Calculated properties

At the transition-state theory on r²SCAN+rVV10 level, the reaction [CH3O3S]* + HfCl4 → Cl* + [CH3O3S]HfCl3 at a full inhibitor layer of methanesulfonic acid (bound by MeSO3H + OH* → CH3SO3* + H2O; 3.4 per nm²), less one molecule per cell, on a-SiO$_2$ (4.1 OH/nm²) (1.45 nm² cell, gas at 10 Pa) (remark: not checked against measurements; an unconfirmed saddle; one patch of a glass that a learned potential made; the separated products may be too high; the slab has a lower form; with estimated vibrations) shows a log10 of the net turnover frequency in s⁻¹ at 150 °C, neglecting competing reactions of -0.3, a log10 of the net turnover frequency in s⁻¹ at 250 °C, neglecting competing reactions of 0.3 and a log10 of the net turnover frequency in s⁻¹ at 350 °C, neglecting competing reactions of 0.0.